First-principles data

| Crystal | Space group | Functional | Remark | Maximum zone-center phonon frequency (no LO-TO splitting) [1/cm] |
|---|---|---|---|---|
| chalcopyrite LiInSe2 | I-42d | DFT-PBEsol | without LO-TO splitting | 351 |